tetragonal BaO2 (I4/mmm) | DD-RSH-CAM with spin-orbit coupling | calculated DD-RSH-CAM E_g(min. direct) − E_g(fundamental) 0.00 eV
ZnBeS2 (Pmc21) | DD-RSH-CAM with spin-orbit coupling | calculated DD-RSH-CAM E_g(min. direct) − E_g(fundamental) 0.10 eV
NaLaTi2O6 (R3) | DD-RSH-CAM with spin-orbit coupling | calculated DD-RSH-CAM E_g(min. direct) − E_g(fundamental) 0.10 eV
Sc4Se3SCl4 (Cmm2) | DD-RSH-CAM with spin-orbit coupling | calculated DD-RSH-CAM E_g(min. direct) − E_g(fundamental) 0.13 eV